Computed values

Formula	Space group	Case	experiment	Functional	Remark	Result
Ti2Pd4Ni2B	I4/mmm	-	-	HSE06	doubtful	average volume per atom 13.5 Å3/atom
LiTaRuSi	#216	-	-	LDA	-	lowest zone-center optical phonon frequency (negative if imaginary) 214.1 cm⁻¹
AlInSe3	#160	-	-	r²SCAN+D3(BJ)	-	computed minimum direct band gap 1.727 eV
In2B2PSb3	#160	-	-	PET-OMAD-S (machine-learned potential)	without LO-TO splitting	highest-frequency Γ mode without LO–TO splitting 726 cm⁻¹
LiScSn2O6	#146	-	-	r2SCAN	-	E_form -2.41 eV atom⁻¹
VCuZn2	P4/mmm	-	-	LDA (VWN)	not the ground state	total magnetic moment per atom 0.00 μB/atom
Fr3YLu2S6	C2/m	at 1 GPa	-	PBEsol	-	computed bandgap 1.77 eV
VOBr2	Immm	spins ferromagnetic	-	rev-vdW-DF2	-	computed bandgap 0.00 eV
FeCo2Ga	#225	under 1.5 GPa	FeCo2Ga (Fm-3m) at ambient pressure: saturation moment per atom = 1.29 μB (at 4.2 or 5 K)	WC	-	total magnetic moment per atom 1.25 μB/atom
NiCu4Al2	#166	+2.4% [11-20] uniaxial strain	-	r2SCAN	-	computed bandgap 0.00 eV
AgCrF5	#71	antiferromagnetic order between adjacent (001) planes	-	PBEsol	-	max. atomic spin moment m_s 2.037 Bohr magnetons; energy relative to the FM-initialized state 3.59 meV per Cr atom
orthorhombic iron disilicide	-	biaxially strained by -1.5% in the (100) plane	-	GLLB-SC	-	effective mass of electrons 3.80 m0